Calculated properties

1. zinc-blende GaAs (F-43m), B on Ga's site next to a vacancy of As, charge +3, C3v symmetry: RPBE at r2SCAN's lattice mean distance from B to 3 As neighbours (for the defect's B, 64-site cell, one k-point) 2.045 Å